Calculated properties

Crystal; System; Functional; Remark; Isotropic ¹¹⁵In hyperfine coupling [MHz]; Principal ¹¹⁵In hyperfine value (smallest in size) [MHz]; Principal ¹¹⁵In hyperfine value (middle in size) [MHz]; Principal ¹¹⁵In hyperfine value (largest in size) [MHz]
amorphous In-Ga-Zn oxide (In:Ga:Zn = 5:1:6); "In atom (neighbours O at 2.15, 2.15, 2.17, 2.20, 2.20 and 2.31 Å; nearest metal In at 3.13 Å; 5.35 Å from the defect) at an O vacancy (charge +1; the missing O was bonded to 1 In and 2 Zn; nearest metals Zn at 1.9 Å, Zn at 1.9 Å, In at 2.3 Å, Zn at 2.8 Å and Zn at 3.1 Å)"; LAK on r2SCAN geometries; "not checked against measurements; a learned potential made the glass; it may ionize in a larger cell; the isotropic part lacks core polarization; this form is never the stable one in HSE06"; 91.0; 89.0; 89.0; 96.0